Calculated properties

tetragonal Ca2TiSnO6 (P4/mmm) | DFT-PBEsol | volume per atom 12.2 Å^3/atom